sodium(110)/strontium fluoride (111) interface; r2SCAN+rVV10 (remark: this method failed a lab check: work of separation); work per unit area to separate the interface into two free surfaces: 0.268 J/m²
Pnma Ca2Ge(100) on F-43m AlSb(111)A, fit 3; r2SCAN+rVV10; work per unit area to separate the interface into two free surfaces: 1.40 J/m²; minimum interfacial distance: 2.45 Å; potential step due to the interface dipole: -1.82 eV
Sr3GeO(010)/magnesium ditelluride (100) interface; r2SCAN+rVV10; work per unit area to separate the interface into two free surfaces: 1.58 J/m²; minimum interfacial distance: 2.01 Å; potential step due to the interface dipole: -2.42 eV
SrTl(100)/CuPN2(101) interface; r2SCAN+rVV10 (remark: this method failed a lab check: work of separation); work per unit area to separate the interface into two free surfaces: 3.09 J/m²
Fd-3m Ca2Nb2O7(110) on Pnma GeSe(001); r2SCAN+rVV10; work per unit area to separate the interface into two free surfaces: 0.691 J/m²; minimum interfacial distance: 1.80 Å
ZrPtGe(001)/hafnium carbide (100) interface; r2SCAN+rVV10; work per unit area to separate the interface into two free surfaces: 2.44 J/m²; minimum interfacial distance: 2.07 Å; contact potential difference: 0.475 eV
potassium(110)/zinc metasilicate (010) interface; r2SCAN+rVV10 (remark: this method failed a lab check: work of separation); work per unit area to separate the interface into two free surfaces: 1.28 J/m²
dimolybdenum nitride (001)/copper(111) interface, coincidence cell 2; r2SCAN+rVV10; work per unit area to separate the interface into two free surfaces: 2.96 J/m²; minimum interfacial distance: 2.30 Å; contact potential difference: -1.39 eV
I41/amd Sn(101) on Pm-3m RuAl(100), fit 3; r2SCAN+rVV10; work per unit area to separate the interface into two free surfaces: 4.28 J/m²; minimum interfacial distance: 2.61 Å; contact potential difference: -0.389 eV
ZnPdF6(01-12)/rhodium trifluoride (01-12) interface; r2SCAN+rVV10; work per unit area to separate the interface into two free surfaces: 1.73 J/m²; minimum interfacial distance: 1.97 Å; potential step due to the interface dipole: -0.169 eV
yttrium orthovanadate (100)/KYS2(0001) interface; r2SCAN+rVV10; work per unit area to separate the interface into two free surfaces: 0.302 J/m²; minimum interfacial distance: 2.73 Å; potential step due to the interface dipole: 2.55 eV
magnesium bromide (0001)/indium germanate (010) interface; r2SCAN+rVV10; work per unit area to separate the interface into two free surfaces: 0.328 J/m²; minimum interfacial distance: 2.90 Å; potential step due to the interface dipole: -0.628 eV
lead sulfide (100)/strontium bromide (001) interface; r2SCAN+rVV10; work per unit area to separate the interface into two free surfaces: 0.290 J/m²; minimum interfacial distance: 3.08 Å; potential step due to the interface dipole: -0.401 eV
sodium nitrate (10-14)/Al2Ge2O7(100) interface; r2SCAN+rVV10; work per unit area to separate the interface into two free surfaces: 0.311 J/m²; minimum interfacial distance: 2.15 Å; potential step due to the interface dipole: -0.0421 eV
aluminum phosphide (110)/GST124(0001) interface; r2SCAN+rVV10; work per unit area to separate the interface into two free surfaces: 0.300 J/m²; minimum interfacial distance: 3.02 Å; potential step due to the interface dipole: 0.670 eV
Hf3AlN(001)/Sr3P4(110) interface; r2SCAN+rVV10 (remark: this method failed a lab check: work of separation); work per unit area to separate the interface into two free surfaces: 2.17 J/m²